Within r2SCAN+rVV10, CO2 adsorbed on bare AlN(10-10) (coverage 1.08 per nm², intact) is found to have a shortest O_ads–Al_surf bond distance of 1.98 Å, a shortest C_ads–N_surf bond distance of 1.38 Å and a maximum change in C–O bond length upon adsorption of 0.136 Å.
N2O(ads) on bare α-phase Al2O3(0001) (molecular adsorption, coverage 0.73 nm⁻²) was studied in r2SCAN+rVV10, where its shortest O_ads–Al_surf bond distance equals 2.04 Å, its maximum change in N–O bond length upon adsorption equals 0.023 Å and its maximum adsorption-induced N–N bond length change equals -0.012 Å.